{"compound": "tetragonal ScPt₂Zn intermetallic", "space_group": "I-4m2, no. 119", "system": "(1 0 0) surface plane, 7.6 Å thick film", "method": "SCAN+rVV10", "electron work function [eV]": 4.40}
{"compound": "orthorhombic hafnium nickel silicide HfNiSi₃", "space_group": "Cmmm, no. 65", "system": "(1 0 0) surface plane, 3.9 Å thick film", "method": "vdW-DF2", "electron work function [eV]": 4.87}